{"compound": "monoclinic NiV2S4", "space_group": "C2/m", "system": "(010) slab, 4.8 Å thick", "method": "r2SCAN", "surface energy γ [J m⁻²]": 0.6}
{"compound": "tetragonal Ag3Cu", "space_group": "P4/nmm", "system": "Zn substitutional on Ag (Zn_Ag) (site 3 of 3), 1 out of 24", "method": "optPBE-vdW", "remark": "doubtful: it includes the strain energy of another functional's geometry", "ΔE_sub [eV]": -0.2}
{"compound": "orthorhombic TiNb2WAl12", "space_group": "Cmm2", "system": "neutral C interstitial (C_i), 48 atoms per supercell", "method": "HSE06", "average DOS within approximately ±0.4 eV of the Fermi level [states/eV per atom]": 0.143}
{"compound": "HfZrVS6", "space_group": "Cm", "system": "sheet, 1 layer", "method": "r²SCAN+D3(BJ)", "mean nearest-neighbour distance [Å]": 2.441, "height difference Δz between the highest and lowest atoms [Å]": 2.976, "a [Å]": 3.593, "lattice parameter b [Å]": 18.33}